According to DFT (r2SCAN), InGa2AlSb4 (I-42m) has a cell length a of 6.246 Å and a unit-cell edge length c of 12.51 Å.
At the DFT (PBEsol) level, Al_B (site 2 of 2) in InGa2B2As5 (R3m) (1 in 8) shows an energy of substitution of -1.87 eV.
At the HSE12 level, the (010) surface of InGa3AlP5 (Cm) (3.9 Å film) (remark: doubtful: it includes the strain energy of another functional's geometry) shows a surface energy σ of 0.66 J/m^2.
At the DFT (PBEsol) level, WVO4 (Pmn21) shows a density of states within about 0.4 eV of the Fermi energy of 0.463 states/eV per atom, a spin polarisation of the electronic states near the Fermi level of 34.45 % and a largest atomic spin magnetic moment of 1.152 μ_B.
At the DFT (PBEsol) level, SnGe3Si6 (R3m) shows a cell length a of 3.964 Å and a unit-cell edge length c of 48.72 Å.
At the DFT (PBEsol) level, S_F in HfTiF6 (Fm-3m) (1 in 24) shows a density of states within about 0.4 eV of the Fermi energy of 0.467 states/eV per atom, a spin polarisation of the electronic states near the Fermi level of 98.97 %, a total spin moment per cell of 7 μ_B and a largest atomic spin magnetic moment of 1.245 μ_B.
According to hybrid DFT (HSE06), neutral La_i in La4GeP2Se (P2/m) (32-atom cell) has a density of states within about 0.4 eV of the Fermi energy of 0.242 states/eV per atom.
According to r2SCAN+SOC, Ga_Si in CaAlSi (I41md) (1 in 10) has a density of states within about 0.4 eV of the Fermi energy of 0.359 states/eV per atom.
At the DFT (r2SCAN) level, Ti2Al (P-62m) shows a formation energy of -0.28 eV atom⁻¹.
According to PET-OMat-S+D3(BJ) (machine-learned potential), BaCuAs (I41md) (remark: without LO-TO splitting) has a top zone-centre optical mode of 189 cm-1.
According to MS-PBEl, Mg15Y (P-6m2) has a density of states within about 0.4 eV of the Fermi energy of 0.466 states/eV per atom.
According to DFT (PBEsol), U2SiGeO7N (C2) (middle pair) has a total spin moment per cell of 6 μ_B, a largest atomic spin magnetic moment of 1.429 μ_B and a pairwise interaction energy ΔE_int (positive = repulsive) of 0.161 eV.
According to HSEsol+SOC, Ta2AlC MAX phase(10-10) (10.6 Å film) (remark: doubtful: it includes the strain energy of another functional's geometry) has a surface energy σ of 3.45 J/m^2.
According to MVS, the (110) surface of Y2Pt2In3 (C2/m) (11.9 Å film) has a density of states within about 0.2 eV of the Fermi energy of 0.648 states/eV per atom.
According to PBEsol+DMFT, Cu3O2F2(010) (P21/c) (12.0 Å film) has a largest persistent d-electron local moment in the paramagnet of 0.909 μ_B and a largest instantaneous d-shell magnetic moment of 0.962 μ_B.
According to hybrid DFT (HSE06), CaTiF6(010) (C2/m) (11.6 Å film) has an ionization potential of 10.30 eV.